Computed values

* ThRh2B2C in I4/mmm, (100) surface, 5.8 Å film: DFT (r2SCAN) DOS within ~0.2 eV of EF 0.490 states/eV per atom
* TiCu2Al in P4mm, neutral Ti vacancy (V_Ti) (site 1 of 3), 48 atoms/cell: r2SCAN+D3(BJ) DOS within ~0.4 eV of EF 0.377 states/eV per atom
* Y6MoSb2 in P-62m, (10-10) surface, 14.0 Å film: BEEF-vdW (remark: doubtful: it includes the strain energy of another functional's geometry) specific surface energy 0.89 J m-2
* La3Te2S in P-3m1, neutral La vacancy (next to 6 Te), 24-atom cell, from the pure elements: vdW-DF-C09 (remark: doubtful: it includes the strain energy of another functional's geometry) E_form 1.74 eV